First-principles data

Crystal; Space group; Functional; Result
monoclinic NbTe2; -; r²SCAN+rVV10; "ε_2^inter(3 eV) 11; ε_2^inter(5 eV) 9.5"
NiCa2Ge3; Fmmm; r2SCAN; "real part of the relative permittivity at 633 nm 5.5; imaginary part of the dielectric constant at a wavelength of 633 nm 13"
SnInSr2Se5; Cmc21; r²SCAN+rVV10; DOS at the Fermi level (SOC included) 0.42 per eV per atom
AuPt2Ba2; C2/c; r2SCAN; "volume-specific absorption cross-section σ_abs/V of a small sphere in H₂O (400–700 nm) 16 μm²/μm³; volume-specific absorption cross-section σ_abs/V of a small sphere in H₂O (700–1350 nm) 5.8 μm²/μm³"
Rh2CoMgN; P4/mmm; r2SCAN; cell volume per atom 12.4 Å^3/atom
La7Rh5In6Ge3; P-6; r2SCAN; N(E_F) 0.73 per eV per atom
Rb2Mg2InCl7; I4/mmm; r²SCAN+rVV10; "energy above the convex hull 25 meV/atom; cohesive energy E_c 3.49 eV/atom; mass density 3.05 g/cc"
Mn2Li3O5; P-1; r²SCAN+U; splitting between the top valence band and the next same-spin band 0.00 eV
Li2NaAsSe4; I-42m; r²SCAN+rVV10; ΔE_f -0.84 eV/atom
Mn2MgNa2O6; R-3; r²SCAN+U; "energy above the convex hull 35 meV/atom; mass density 3.82 g/cc"
Ga2AuLa3; P4/mmm; r2SCAN; "number of 4s electrons per gallium atom in filled states 1.2; occupied Ga 4s band centre relative to E_F -5.85 eV; number of 4p electrons per gallium atom in filled states 1.9; occupied Ga 4p band centre relative to E_F -1.36 eV"
CoFe10VY; Imm2; r2SCAN; "Y 4d projected DOS at the Fermi level (states/eV per Y atom) 0.24; V 3d projected DOS at the Fermi level (states/eV per V atom) 0.44; Fe 3d projected DOS at the Fermi level (states/eV per Fe atom) 0.39; Co 3d projected DOS at the Fermi level (states/eV per Co atom) 0.38"